Task: estimate the DFT (PBE) result for orthorhombic Sc2Co3Al9 (space group Cmcm, no. 63).
Answer: formation energy -0.56 eV per atom

Task: estimate the MACE-MPA-0 (machine-learned potential) result for rhombohedral CoAsO3 (space group R3c, no. 161) (+1% biaxial strain in the (0001) plane) (remark: doubtful: it relaxed to a cell whose proportions differ from the given one's by over 8%).
Answer: volume 14.1 Å³ per atom

Q: What does Tersoff (force field) give for 15R-SiC (+2.25% shear strain between [0001] and [11-20])?
A: The energy relative to the unstrained cell is 2.611 meV/atom and the shear stress is 3.588 GPa.

Task: estimate the GLLB-SC result for a two-dimensional (2D) nanosheet of HfPtSSe3.
Answer: calculated smallest direct gap 1.303 eV

Q: What does DFT (PBE) give for orthorhombic Ca2Co3Si4 (space group Ibam, no. 72)?
A: The volume is 16.2 Å³ per atom.

Task: estimate the MACE-MPA-0 (machine-learned potential) result for rhombohedral Bi2MnFeO6 (space group R3, no. 146) (-1% biaxial strain in the (0001) plane).
Answer: energy relative to the unstrained cell 3.426 meV/atom and mean in-plane stress, positive in tension -3.343 GPa

Task: estimate the rev-vdW-DF2 result for trigonal MoSeTe (space group P-3m1, no. 164).
Answer: lattice constant a 3.421 Å, lattice constant c 13.62 Å, density 7.281 g/cm³, mean distance to the nearest neighbour 2.607 Å, shortest distance from Mo to its first shell of neighbours 2.550 Å and longest distance from Mo to its first shell of neighbours 2.721 Å

Q: What does MACE-MPA-0 (machine-learned potential) give for trigonal CdMgSSe (space group P3m1, no. 156)?
A: The volume is 26.7 Å³ per atom.

Task: estimate the PBE+U result for monoclinic In3FeO6 (space group Pc, no. 7).
Answer: volume 12.6 Å³ per atom

Q: What does DFT (PBE) give for tetragonal LiNiO2 (space group P4/mmm, no. 123) (-0.75% biaxial strain in the (110) plane) (remark: doubtful)?
A: The mean in-plane stress, positive in tension is -2.672 GPa.

Task: estimate the DFT (PBE) result for a two-dimensional (2D) nanosheet of GeTe.
Answer: mean distance to the nearest neighbour 2.731 Å, height between the outermost atoms 3.040 Å, lattice constant a 4.231 Å, lattice constant b 4.361 Å and mean distance from the Te site to its 3 nearest neighbours 2.826 Å

Task: estimate the DFT (r2SCAN) result for orthorhombic In2BSb3 (space group Imm2, no. 44) (-1.2% uniaxial strain along [001]).
Answer: volume 28.6 Å³ per atom

Q: What does LDA+U give for anatase TiO2 (space group I41/amd, no. 141) (+0.8% biaxial strain in the (100) plane)?
A: The mean electron effective mass is 0.63 electron masses.
Experimentally, unstrained TiO2 (anatase, I41/amd) has an electron mass of 1 m_e (smallest effective mass, slightly oxygen-deficient).

Q: What does PBE+U give for Hg2Cr3O8 (space group P4bm)?
A: The formation energy is -1.34 eV per atom.

Task: estimate the PET-OMAD-S (machine-learned potential) result for orthorhombic Ti2MoCN2 (space group Imm2, no. 44).
Answer: bulk modulus 269 GPa

Task: estimate the DFT (PBEsol) result for tetragonal LuTiAl2O6 (space group P4/mmm, no. 123).
Answer: density 6.496 g/cm³, mean distance to the nearest neighbour 1.954 Å, lattice constant a 3.631 Å, lattice constant c 7.227 Å and mean distance from the Ti site to its 12 nearest neighbours 2.550 Å

Q: What does DFT (PBE) give for DyCo4C4 (space group P42/n)?
A: The volume is 9.8 Å³ per atom.

Q: What does DFT (PBEsol) give for wurtzite BAs (space group P63mc) (-2.4% biaxial strain in the (0001) plane)?
A: The lowest optical phonon at the zone centre (negative if imaginary) is 131.1 cm⁻¹ and the mean electronic relative permittivity is 9.640.

Q: What does rigid-ion Morse (force field) give for monoclinic MgGeO3 (space group C2/m, no. 12) (on the lattice of MgSiO3)?
A: The shear modulus (Hill average) is 73.26 GPa, the Young's modulus (Hill average) is 195.1 GPa, the Poisson's ratio (Hill average) is 0.332, the longitudinal speed of sound in a polycrystal is 7.831 km/s, the transverse speed of sound in a polycrystal is 3.931 km/s and the elastic Debye temperature is 606.2 K.
Experiment gives unstrained MgGeO3 (ilmenite structure, R-3) a longitudinal speed of sound of 7.97 km/s (polycrystal) and a transverse speed of sound of 4.21 km/s (polycrystal).

Q: What does DFT (PBEsol) give for trigonal InGaAs2 (space group P3m1, no. 156) (remark: doubtful)?
A: The shear modulus (Hill average) is 30.19 GPa, the Young's modulus (Hill average) is 77.59 GPa, the elastic constant C11 is 100.4 GPa, the elastic constant C12 is 45.00 GPa, the elastic constant C13 is 30.52 GPa and the elastic constant C33 is 129.7 GPa.

Task: estimate the PET-MAD-S 1.6 (machine-learned potential) result for monoclinic Cd4SSeTe2 (space group P2/m, no. 10) (remark: without LO-TO splitting).
Answer: highest zone-center phonon frequency 181 cm⁻¹

Task: estimate the DFT (r2SCAN) result for hexagonal Ba3FeV2O9 (space group P63/mmc, no. 194).
Answer: net magnetic moment 0.27 μB per atom

Q: What does DFT-LDA give for rhombohedral Sb3As (space group R-3m, no. 166) (-1.5% biaxial strain in the (0001) plane) (remark: doubtful)?
A: The energy relative to the unstrained cell is 4.239 meV/atom.

Q: What does DFT (PBE) give for orthorhombic CdHgSeTe (space group Pmm2, no. 25) (-3% biaxial strain in the (001) plane, other dimensions held)?
A: The calculated band gap is 0.00 eV.